formula & system & functional & ionization potential (IP) [eV] \\
\hline
BrGaS & 2D sheet & LDA & 6.4 \\